Calculated properties

Compound	Symmetry	System	Functional	Remark	E_surf [J/m²]
Y2CuO4	Cmce	(311) surface	r2SCAN	may be polar	1.36
LiSbTe2(0001) surface	R-3m	-	r2SCAN+rVV10	may be polar	0.62
Si4TaW(1 0 1) surface	P4/mmm	-	r2SCAN	-	2.25
Pb15ZnTe16	Im-3m	(100) surface	r2SCAN	may be polar	0.25